Simulation summary

BaSrB2S5 (P1) by HSE06 => theoretical energy gap 3.54 eV